DFT results

Within PBE, substitutional Al on the Ga site in ordered ScIn0.5Ga0.5O3 (space group R3) (1 in 4) (remark: doubtful: it includes the strain energy of another functional's geometry) is found to have a substitution energy E_sub of -2.85 eV.
Within LDA, a (001)-oriented surface of ordered ZrGe0.5Si1.5 (space group C2/m) (22.3 Å film) (remark: doubtful: it includes the strain energy of another functional's geometry) is found to have a surface formation energy of 1.59 J/m^2.
Within PBEsol+D3, the (010) surface of Sb4Se3Te3 (space group C2/m) (8.3 Å film) is found to have an ionization energy of 4.76 eV.
Within PBEsol, a (100)-oriented surface of Au2Cu2InSn (space group I4mm) (4.0 Å film) is found to have a work function Φ of 4.38 eV.